Formula & Case & Functional & Remark & Distance of closest approach (at 1 eV) [Å] & Distance of closest approach (at 3 eV) [Å] & Distance of closest approach (at 10 eV) [Å] & Distance of closest approach (at 30 eV) [Å] & Distance of closest approach (at 100 eV) [Å] & Distance of closest approach (at 300 eV) [Å] \\
\hline
isolated neutral As–As diatomic system & lowest electronic state found, head-on collision, by centre-of-mass energy & scalar-relativistic r2SCAN & not checked against measurements & 1.664 & 1.609 & 1.479 & 1.289 & 1.031 & 0.809 \\